Calculated properties

Q: What does DFT (r2SCAN) give for K2ZrTiO6 (P2/m, no. 10) (2/2 SL) (remark: doubtful)?
A: The mh* (harmonic average over directions) is 4.227 m_0.

Task: estimate the BLYP result for SrRh2B2 (Fddd).
Answer: DOS within ~0.4 eV of EF 0.254 states/eV per atom

Q: What does DFT (r2SCAN) give for Zr2Mn2Zn6CuHg (R3m, no. 160) (2/2 SL)?
A: The E_f is -0.14 eV per atom.

Q: What does MACE-MPA-0 (machine-learned potential) give for Zr3Ta3Ir2 (R32, no. 155)?
A: The E_f is -0.34 eV per atom.

Task: estimate the r2SCAN+rVV10 result for a two-dimensional crystal of SrH2S2.
Answer: E_vac − E_CBM 0.98 eV

Task: estimate the DFT (r2SCAN) result for Ag4SiGeS2Te4 (Cm, no. 8) (2/2 SL).
Answer: E_f -0.16 eV per atom

Q: What does HSE03 give for TaMoRhCu5 (Amm2, no. 38) (1/1 SL)?
A: The DOS within ~0.4 eV of EF is 0.582 states/eV per atom.

Q: What does DFT (r2SCAN) give for Ba2FeRuO6 (Fm-3m)?
A: The calculated bandgap energy is 0.24 eV.

Q: What does DFT (PBEsol) give for MoWCoNi (P4/nmm, no. 129) (1/1 SL)?
A: The compression modulus is 277 GPa.

Task: estimate the HSE12s result for Zr2SnPt (C2/m, no. 12) (4/4 SL).
Answer: calculated bandgap energy 0.00 eV

Q: What does r2SCAN+D3(BJ)-ATM give for Ta2V (P4/mmm, no. 123)?
A: The volume is 16.4 Å³/atom.

Task: estimate the hybrid DFT (HSE06) result for Co2AgSn (P4/mmm, no. 123).
Answer: magnetic moment 0.78 μ_B/atom

Task: estimate the MS-B86bl result for Ta2Cu3Ni3 (P-6m2).
Answer: DOS within ~0.4 eV of EF 0.843 states/eV per atom

Q: What does RPA@r2SCAN give for Mn3Co (P-6m2, no. 187) (remark: doubtful: it includes the strain energy of another functional's geometry)?
A: The E_f is 0.07 eV per atom.

Task: estimate the PBE0 result for TlF (Cmcm, no. 63).
Answer: calculated bandgap energy 3.50 eV

Q: What does mBEEF give for MoCoRhGa (P4/nmm, no. 129) (1/1 SL)?
A: The magnetic moment is 0.27 μ_B/atom.

Task: estimate the r2SCAN-L result for HfZrNi2Au2Al2 (P-3m1, no. 164) (2/2 SL) (remark: doubtful: it includes the strain energy of another functional's geometry).
Answer: E_f -0.56 eV per atom

Q: What does DFT (PBEsol) give for NiAuSn4 (P4/mmm, no. 123)?
A: The volume is 22.3 Å³/atom.

Task: estimate the DFT (r2SCAN) result for ZnGa2Se2S2 (Cmm2) (1 + 1 superlattice) (remark: doubtful).
Answer: mh* (harmonic average over directions) 0.626 m_0

Q: What does hybrid DFT (HSE06) give for BeMgCdSSe2 (Pmn2_1, no. 31) (2/2 SL)?
A: The calculated bandgap energy is 2.85 eV.

Q: What does DFT (PBEsol) give for Er2Ir3Ga (R-3m, no. 166)?
A: The E_f is -0.81 eV per atom.

Q: What does hybrid DFT (HSE06) give for Eu4As2O (I4/mmm, no. 139)?
A: The E_f is -1.74 eV per atom.

Q: What does DFT (r2SCAN) give for Hf3Zr3MnInBi (P3, no. 143) (2/2 SL)?
A: The volume is 21.5 Å³/atom.

Q: What does DFT (PBEsol) give for Cs6TeSe5 (P31m, no. 157)?
A: The E_onset (α = 10 μm⁻¹) is 2.721 eV, the R at 589 nm is 16.75 %, the RI at 589 nm is 2.386, the Im(ñ) at 589 nm is 0.018, the RI at 193 nm is 1.688 and the Im(ñ) at 193 nm is 1.066.